DFT-r2SCAN predicts that a two-dimensional structure of gallium monoselenide (GaSe) has an ionization energy of 6.13 eV.

optB88-vdW gives the (110) surface of LaIrP [I41md] (7.3 Å film) a density of states within about 0.2 eV of the Fermi level of 0.500 states/eV per atom.

vdW-DF-cx predicts that ordered BiSbSe0.5Te2.5 [Pm] (remark: doubtful: it includes the strain energy of another functional's geometry) has a formation energy of -0.20 eV per atom.

DFT-PBE gives a chlorine atom occupying a selenium lattice site (ClSe) (site 1 of 2) in S2SeZn3 [P3m1] (sublattice concentration 1/8) a substitution energy of 1.19 eV.

PBE0@PBE gives ordered Mg0.5Zn0.5O(010) [Cm] (film thickness 6.5 Å) an electron affinity of 2.93 eV.

DFT-PBEsol predicts that monoclinic Cr3S4 has a density of states within about 0.2 eV of the Fermi level of 0.396 states/eV per atom, a spin polarisation near the Fermi level of 12.48 % and a largest spin moment on one atom of 3.095 μB. As measured, Cr3S4 (C2/m) has an ordered moment of 2.3 μB (monoclinic, for Cr, neutron diffraction).

PBE+D3(BJ) gives a bismuth atom occupying an antimony lattice site (BiSb) in AsGa3PSb [P3m1] (sublattice concentration 1/4) (remark: doubtful: it includes the strain energy of another functional's geometry) a substitution energy of 0.55 eV.

HSE03 predicts that CuPt-ordered In0.5Al0.5P has a theoretical smallest direct gap of 2.279 eV. In experiments on In0.5Al0.5P (alloy, F-43m), the smallest direct gap is 2.61 eV (film, 6e+17 carriers per cm³, p-type cladding layer in laser structure, photoreflectance).

DFT-r2SCAN gives Pt substituting for Cu in Co2NiCu [Pmm2] (25% Pt) a density of states within about 0.4 eV of the Fermi level of 0.877 states/eV per atom, a spin polarisation near the Fermi level of -68.59 %, a net spin moment of the cell of 17.63 μB and a largest spin moment on one atom of 1.948 μB.

DFT-PBE gives Cr2NaS4(110) [P2/m] (film thickness 14.9 Å) a mean distance to the nearest neighbour of 2.395 Å, a distance between the film's outermost nuclei of 13.98 Å and a shortest distance between two atoms of 2.194 Å.

PET-OMAD-S (machine-learned potential) predicts that AsClCuGa [Cc] has a shear modulus (Hill average) of 12.00 GPa and a Young's modulus (Hill average) of 31.89 GPa.

DFT-r2SCAN gives a neutral potassium vacancy (VK) in potassium metaniobate (KNbO3) [Amm2] (30-atom supercell, elemental reference states) a formation energy of 5.08 eV.

MACE-MPA-0 (machine-learned potential) gives neutral oxygen at an interstitial site (O_i) in ordered Mg0.375Zn0.625S0.5Se0.5 [Pm] (32-atom supercell, elemental reference states) a formation energy of -0.94 eV.

WC gives SnGeN2 [Ima2] a theoretical widest gap near the Fermi level of 0.668 eV and a theoretical gap between filled and empty levels of 0.668 eV.

DFT (LDA) gives NiPtTe2(11-20) [R3m] (film thickness 7.8 Å) a work function of 4.93 eV.

DFT (LDA) gives Cu3SSe3V [R3m] an electron effective mass of 1.43 electron masses.